DFT results

ZrPt2S2Se4 (Cm) / r2SCAN+D3(BJ) / mean electron effective mass 0.43 electron masses
CoNiV2P4 (P-3m1) / SevenNet-l3i5 (machine-learned potential) / bulk modulus 196 GPa
MoCu3Co2 (P-6m2), lattice parameters set to MoRu3Co2 values / mBEEF / density of states within about 0.2 eV of the Fermi level 0.662 states/eV per atom / spin polarisation near the Fermi level -33.04 % / largest spin moment on one atom 1.956 μB
NbNi4Al (F-43m) / PET-OMat-S (machine-learned potential) / formation energy -0.32 eV per atom
Cr8Co (I4/mmm), -1.2% [100] uniaxial strain / r2SCAN (remark: doubtful) / energy relative to the unstrained cell 1.732 meV/atom / uniaxial stress, positive in tension -4.180 GPa
Mo3Rh (Pm-3n) / GW (G0W0@PBEsol) / density of states within about 0.2 eV of the Fermi level 1.127 states/eV per atom
Li2MgY3S6 (C2/m), +2.25% shear strain between [001] and [010] / HSE06 / density of states within about 0.4 eV of the Fermi level 0.207 states/eV per atom
Sr3MoO6 (C2/m), -2.25% [010] uniaxial strain / HSE06 / volume 14.6 Å³ per atom